compound  symmetry  system  functional  result
VWAsP(100) surface  Pmn21  t_film = 9.8 Å  HSE06  work function 4.54 eV
CaAgCuSi2(100) surface  I-4m2  t_film = 6.2 Å  r2SCAN  DOS within ~0.2 eV of E_F 0.306 states/eV per atom